According to rVV10, ReOF4 [C2/c] has a magnetic moment of 0.17 μB per atom. At the GAM level, Sr2CuF8 [C2/m] shows a magnetic moment of 0.10 μB per atom. According to r2SCAN+rVV10, MnSnSb₂O₈ [Cmmm] (remark: not the ground state) has a magnetic moment of 0.41 μB per atom. According to LDA, Zn₂V₂Se₃S₃ [Pm] has a magnetic moment of 0.20 μB per atom. According to WC, NbCo₄Ti₅ [P4/mmm] has a magnetic moment of 0.28 μB per atom. According to r2SCAN+rVV10, NiCo₂Cu₂Al [Imm2] has a magnetic moment of 0.61 μB per atom. At the rMS-RPBEl level, TiAg₂Al [P4/mmm] shows a magnetic moment of 0.29 μB per atom. At the LDA level, C38-type MnAlGe (uniaxial strain ε = -1% along [100]) shows a magnetic moment of 0.66 μB per atom. Measurements on unstrained MnAlGe (Cu2Sb type, P4/nmm) find a saturation moment per atom of 0.567 μB (spontaneous moment).